Calculated properties

- InGa3PSb3 (space group Cm): r2SCAN mean distance from the P site to its 5 nearest neighbours 2.710 Å